Computed values

r2SCAN with spin–orbit coupling predicts that Ca₂NbO₆Y [Pc, monoclinic] has an energy separation of the spin-split valence bands of 0.00 meV, a CB spin splitting of 18 meV and a SOC-induced spin-splitting parameter α (conduction band) of 0.29 eV Å.
r2SCAN with spin–orbit coupling gives BiCl2F [Immm] an energy separation of the spin-split valence bands of 0.00 meV, a valence-band spin-splitting strength αv of 0.00 eV Å, a CB spin splitting of 0.00 meV and a SOC-induced spin-splitting parameter α (conduction band) of 0.00 eV Å.